Simulation summary

1. orthorhombic Al3NiGe3 (Cmmm, No. 65): r2SCAN mass per unit volume 4.53 g/cm³, energy relative to the most stable decomposition products 90 meV atom⁻¹, energy of cohesion 4.01 eV/atom, D(EF) 0.25 per eV per atom
2. tetragonal Ga5Cr3Sr (P4/nmm, No. 129): r2SCAN mass per unit volume 6.18 g/cm³, energy relative to the most stable decomposition products 54 meV atom⁻¹, energy of cohesion 3.18 eV/atom, D(EF) 0.31 per eV per atom
3. triclinic GeTeS4 (P1, No. 1): r2SCAN+rVV10 formation energy from the elements -0.2 eV/atom
4. tetragonal AlGa2Fe5 (I4/mmm, No. 139): r2SCAN mass per unit volume 7.35 g/cm³, energy relative to the most stable decomposition products 91 meV atom⁻¹, energy of cohesion 4.15 eV/atom, D(EF) 0.56 per eV per atom
5. La2PdGe2 (I41/amd): PBEsol mass per unit volume 7.36 g/cm³, D(EF) 0.55 per eV per atom
6. hexagonal TaGd2O5 (P63/mmc, No. 194): r2SCAN (remark: the magnetic order is undecided) total magnetic moment per atom 0.0 μ_B/atom
7. tetragonal V2Ba2Se5 (I4/mmm, No. 139): r2SCAN total magnetic moment per atom 0.6 μ_B/atom
8. triclinic TiHfCrO7 (P-1, No. 2): r2SCAN+rVV10 formation energy from the elements -2.8 eV/atom